First-principles data

Within r2SCAN+rVV10 with HSE06 band edges, the Fm-3m PbSe(110)/Pnma La2TiO5(001) heterojunction is found to have a valence band offset ΔEv (positive if lower in La2TiO5) of 2.55 eV.
Within HSE06 hybrid DFT, the I-42d ZnGeAs2(101)/I-42d MgSiAs2(101) heterojunction, lattice match 2 (remark: not checked against measurements) is found to have a valence band offset ΔEv (positive if lower in MgSiAs2) of 0.62 eV and a conduction band offset ΔEc (positive if lower in MgSiAs2) of -0.08 eV.
Within r2SCAN+rVV10 with HSE06 band edges, Fdd2 PdF4(110) on Pmc21 InGaN2(010) [wurtzite (10-10)] is found to have a valence band offset ΔEv (positive if lower in InGaN2) of -1.13 eV and a conduction band offset ΔEc (positive if lower in InGaN2) of 0.24 eV.
P-4m2 InGaSb2(100) [zincblende (110)] on P-4m2 Ga2AsP(112) [zincblende (110)] was studied in r2SCAN+rVV10 with HSE06 band edges, where its valence band offset ΔEv (positive if lower in Ga2AsP) equals 0.42 eV and its conduction band offset ΔEc (positive if lower in Ga2AsP) equals -1.23 eV.